## TeO3 (space group R-3c), Lu substituting for Te, 25% Lu
TPSS results
net spin moment of the cell: 3 μB
largest spin moment on one atom: 0.410 μB